Crystal & Space group & Theory & Remark & Result \\
\hline
Sr$_{3}$Ga$_{2}$O$_{6}$ & I4/mmm & WC & - & directional harmonic mean hole mass ⟨1/m$_{h}$*⟩⁻¹ 1.087 m_e \\
Be$_{3}$HgS$_{3}$Se & R3m & DFT-LDA & doubtful: the gap is so narrow that the bands may be inverted & directional harmonic mean hole mass ⟨1/m$_{h}$*⟩⁻¹ 0.266 m_e \\
Ba$_{2}$TlVO$_{6}$ & I4/m & DFT (PBEsol) & doubtful & directional harmonic mean hole mass ⟨1/m$_{h}$*⟩⁻¹ 0.829 m_e \\
Cs$_{4}$Li$_{4}$Te$_{3}$S & I4mm & r2SCAN meta-GGA & - & directional harmonic mean hole mass ⟨1/m$_{h}$*⟩⁻¹ 0.904 m_e \\
Rb2ZrClI2Br3 & Fmm2 & r²SCAN+rVV10+SOC & - & directional harmonic mean hole mass ⟨1/m$_{h}$*⟩⁻¹ 0.838 m_e \\
Ca3AtI5 & R3 & rVV10 & - & directional harmonic mean hole mass ⟨1/m$_{h}$*⟩⁻¹ 0.593 m_e; modulus of rigidity (Hill average) 8.28 GPa; VRH Young's modulus 21.22 GPa; max. Γ phonon freq. (computed cell) 199.9 cm^-1; energy of mixing ΔE$_{mix}$ (reference states: CaAt$_{2}$ and CaI$_{2}$, both in space group P$\bar{3}$m1) 0.828 meV/atom; Voigt-Reuss-Hill Poisson ratio ν$_{VRH}$ 0.281 \\
Mg3CdO4 & Imm2 & AM05 & - & directional harmonic mean hole mass ⟨1/m$_{h}$*⟩⁻¹ 1.989 m_e \\
CsZnInBr$_{2}$Cl$_{4}$ & C2 & DFT (PBEsol) & doubtful & directional harmonic mean hole mass ⟨1/m$_{h}$*⟩⁻¹ 4.583 m_e \\
BaHfAs2O8 & C2/m & AM05 & doubtful & directional harmonic mean hole mass ⟨1/m$_{h}$*⟩⁻¹ 3.732 m_e \\
AlGe$_{3}$C$_{3}$N & Pm & AK13 & - & directional harmonic mean hole mass ⟨1/m$_{h}$*⟩⁻¹ 0.491 m_e \\
Sb$_{2}$PS$_{2}$ & C2/m & r²SCAN+D3(BJ) & - & directional harmonic mean hole mass ⟨1/m$_{h}$*⟩⁻¹ 0.372 m_e; max. Γ phonon freq. (computed cell) 448.9 cm^-1 \\
MgIn$_{2}$SiO$_{6}$ & R3 & MVS & - & directional harmonic mean hole mass ⟨1/m$_{h}$*⟩⁻¹ 4.337 m_e \\
LiHfPdGa & F$\bar{4}$3m & r2SCAN meta-GGA & - & directional harmonic mean hole mass ⟨1/m$_{h}$*⟩⁻¹ 0.517 m_e \\
Li4OI2 & I4/mmm & r2SCAN meta-GGA & doubtful & directional harmonic mean hole mass ⟨1/m$_{h}$*⟩⁻¹ 1.636 m_e \\
Na$_{4}$RaP$_{2}$ & R$\bar{3}$m & r²SCAN+D3(BJ)+SOC & - & directional harmonic mean hole mass ⟨1/m$_{h}$*⟩⁻¹ 0.462 m_e \\
Al$_{6}$As$_{5}$Sb & Pmm2 & DFT (PBEsol) & - & directional harmonic mean hole mass ⟨1/m$_{h}$*⟩⁻¹ 0.331 m_e; modulus of rigidity (Hill average) 37.43 GPa; VRH Young's modulus 94.97 GPa; Voigt-Reuss-Hill Poisson ratio ν$_{VRH}$ 0.269; empirically estimated Vickers hardness 5.652 GPa \\
BaSr$_{2}$CaTa$_{2}$O$_{9}$ & P$\bar{3}$m1 & r2SCAN meta-GGA & doubtful & directional harmonic mean hole mass ⟨1/m$_{h}$*⟩⁻¹ 1.416 m_e \\
ScInS$_{2}$ & R$\bar{3}$m & r2SCAN meta-GGA & - & directional harmonic mean hole mass ⟨1/m$_{h}$*⟩⁻¹ 0.293 m_e \\
BeMg$_{4}$S$_{3}$Te$_{2}$ & R3m & r²SCAN+D3(BJ) & - & directional harmonic mean hole mass ⟨1/m$_{h}$*⟩⁻¹ 0.516 m_e \\
Na$_{2}$Ag$_{2}$Cl$_{3}$Br & P4/mmm & r2SCAN meta-GGA & - & directional harmonic mean hole mass ⟨1/m$_{h}$*⟩⁻¹ 0.606 m_e; max. Γ phonon freq. (computed cell) 208.0 cm^-1; energy of mixing ΔE$_{mix}$ (reference states: Na$_{4}$Cl$_{3}$Br and Ag$_{4}$Cl$_{3}$Br, both in space group Pm$\bar{3}$m) 6.051 meV/atom \\
Zr$_{2}$SnPtS$_{8}$ & P3m1 & DFT-LDA & - & directional harmonic mean hole mass ⟨1/m$_{h}$*⟩⁻¹ 1.623 m_e \\
Bi$_{2}$As$_{3}$P$_{3}$S$_{12}$ & Pm & r²SCAN+D3(BJ) & doubtful: two programs disagree under rVV10 & directional harmonic mean hole mass ⟨1/m$_{h}$*⟩⁻¹ 1.588 m_e \\
Cu$_{2}$Sc$_{2}$S$_{3}$Te & C2 & vdW-DF3-opt2 & - & directional harmonic mean hole mass ⟨1/m$_{h}$*⟩⁻¹ 0.300 m_e \\
CsKHgSe$_{2}$ & I$\bar{4}$m2 & r2SCAN meta-GGA & - & directional harmonic mean hole mass ⟨1/m$_{h}$*⟩⁻¹ 0.286 m_e \\
Cd$_{2}$SnSe$_{3}$S & Cm & DFT (PBEsol) & - & directional harmonic mean hole mass ⟨1/m$_{h}$*⟩⁻¹ 0.312 m_e; modulus of rigidity (Hill average) 12.79 GPa; VRH Young's modulus 32.95 GPa; max. Γ phonon freq. (computed cell) 319.7 cm^-1; energy of mixing ΔE$_{mix}$ (reference states: Cd$_{2}$SnSe$_{4}$ and Cd$_{2}$SnS$_{4}$, both in space group I$\bar{4}$2m) 1.216 meV/atom; Voigt-Reuss-Hill Poisson ratio ν$_{VRH}$ 0.288 \\
ZrAuAl & F$\bar{4}$3m & r2SCAN meta-GGA & - & directional harmonic mean hole mass ⟨1/m$_{h}$*⟩⁻¹ 0.302 m_e; modulus of rigidity (Hill average) 59.99 GPa; VRH Young's modulus 155.6 GPa; elastic modulus C$_{11}$ 193.6 GPa; elastic modulus C$_{12}$ 95.12 GPa \\
NaIBr$_{2}$ & R$\bar{3}$m & TASK & - & directional harmonic mean hole mass ⟨1/m$_{h}$*⟩⁻¹ 1.558 m_e \\
Sr$_{2}$CaF$_{6}$ & Immm & TASK & doubtful & directional harmonic mean hole mass ⟨1/m$_{h}$*⟩⁻¹ 2.712 m_e \\
Hf$_{2}$N$_{2}$S & P6$_{3}$/mmc & DFT (PBEsol) & - & directional harmonic mean hole mass ⟨1/m$_{h}$*⟩⁻¹ 0.422 m_e; modulus of rigidity (Hill average) 80.44 GPa; VRH Young's modulus 210.7 GPa; elastic modulus C$_{11}$ 304.2 GPa; elastic modulus C$_{12}$ 172.5 GPa \\
Mg$_{4}$Cd$_{3}$O$_{7}$ & I4/mmm & DFT (PBEsol) & - & directional harmonic mean hole mass ⟨1/m$_{h}$*⟩⁻¹ 0.703 m_e; modulus of rigidity (Hill average) 70.12 GPa; VRH Young's modulus 181.8 GPa; elastic modulus C$_{11}$ 260.5 GPa; elastic modulus C$_{12}$ 96.65 GPa \\
Cs$_{3}$SO$_{4}$Br & P$\bar{4}$3m & MS2 & doubtful & directional harmonic mean hole mass ⟨1/m$_{h}$*⟩⁻¹ 8.125 m_e \\
K$_{2}$SCl$_{6}$ & C2/m & r²SCAN+rVV10 & doubtful & directional harmonic mean hole mass ⟨1/m$_{h}$*⟩⁻¹ 1.927 m_e \\